Crystal & System & Method & Remark & Adsorption energy (negative if bound) [eV] \\
\hline
SiH4 adsorbed on amorphous SiO2 with 4.1 F per nm² & molecular adsorbate, areal density 0.69 nm⁻² & RPA+rSE@PBEsol//r²SCAN+rVV10 & not checked against measurements; one small patch, and a learned potential made the glass; the surface is metastable, as it has a lower form & -0.25 \\